Computed values

Ti (space group P63/mmc), N migration by the interstitial mechanism, in the slowest direction, along [001]
functional: r2SCAN + harmonic transition-state theory
remark: this method missed its lab check on diffusivities
log₁₀ D (D in m²/s) at 100 °C: -39.3
log₁₀ D (D in m²/s) at 400 °C: -24.4
log₁₀ D (D in m²/s) at 800 °C: -17.5
Arrhenius activation energy Ea of diffusion at 400 °C: 2.48 eV
log10 of the diffusion pre-exponential factor D0 (m²/s) at 400 °C: -5.9

WSe₂ (tungsten diselenide), tungsten recoil atom, 2H polytype, bonded to 6 Se, 150-atom cell at 0 K, at r2SCAN+rVV10's lattice, kicked along [0.69 0.31 -1 -0.51], 31° from pointing at a bonded neighbour, on a line that passes 1.3 Å from the Se atom 2.2 Å ahead, one trajectory after a recoil of 27.1 eV
functional: r2SCAN molecular dynamics
PE at 96.69 fs, referenced to the perfect lattice: 19.65 eV
PE at 139.27 fs, referenced to the perfect lattice: 18.52 eV
PE at 209.97 fs, referenced to the perfect lattice: 18.70 eV
PE at 315.87 fs, referenced to the perfect lattice: 16.71 eV
PE at 476.4 fs, referenced to the perfect lattice: 15.84 eV
PE at 707.81 fs, referenced to the perfect lattice: 14.99 eV